formula; space group; case; method; remark; result
amorphous Al2O3 with 7.2 OH per nm²; -; "reaction O-H* + MoCl5 → O-MoCl4* + HCl at a full inhibitor layer of 1,2,4-triazole (bound by triazole + OH* → C2H2N3* + H2O; 2.7 per nm²), less one molecule per cell,, 1.11 nm² cell, gas at 10 Pa"; transition-state theory on rev-vdW-DF2//r2SCAN+rVV10; "not checked against measurements; one patch of a glass that a learned potential made; the slab has a lower form; with estimated vibrations"; "log10 of the net rate per site in s⁻¹ at 250 °C, ignoring competing reactions 4.1; log10 of the net rate per site in s⁻¹ at 400 °C, ignoring competing reactions 4.1; log10 of the net rate per site in s⁻¹ at 550 °C, ignoring competing reactions 4.0"
reaction Ta(N(CH3)2)5(g) + 2 SiH4(g) → TaSi2(s) + 5 HCN(g) + 9 H2(g) + 5 CH3(g); -; -; r2SCAN+rVV10//rev-vdW-DF2; this method missed its lab check, putting depositions too far uphill; "ΔE_rxn (electronic) 18.21 eV; reaction Gibbs energy at 200 °C with all gaseous species at partial pressures of 1 bar 4.93 eV; reaction Gibbs energy at 300 °C with all gaseous species at partial pressures of 1 bar 2.64 eV; reaction Gibbs energy at 400 °C with all gaseous species at partial pressures of 1 bar 0.32 eV"
4H-SiC; P63mc; P on Si's site, 4H polytype, quasi-cubic (k) Si site, charge +1; r2SCAN meta-GGA; -; "P self-force constant along the softest principal axis 30.3 eV/Å²; middle eigenvalue of the on-site force-constant matrix of P 30.8 eV/Å²; maximum principal value of the onsite force-constant tensor Φ_ii of the phosphorus atom 30.8 eV/Å²"
beta-Ga2O3; C2/m; interstitial N, net spin 2 μB at charge +1 and 1 μB at charge 0, in a metastable form at charge +1; r2SCAN + one-dimensional multiphonon theory with HSE06 coupling; "the host also self-traps holes; from an extrapolated curve; such values missed their lab check badly, and real capture can be far faster"; hole-capture cross section of the 0 charge state at 300 K, direct multiphonon process 1.1e-15 cm²